Simulation summary

Compound  System  Functional  Remark  d(Al–C) in the adsorbate [Å]  d(Al–H) in the adsorbate [Å]
AlH(CH3)2(ads) on Al3Ti(110) (Al-term., 8.6 CH3/nm² preadsorbed)  slab cell with a surface area of 1.4 nm²  rev-vdW-DF2  an adsorbed state may be short-lived; the layer has a lower arrangement that the search missed; the layer is metastable  1.97  1.61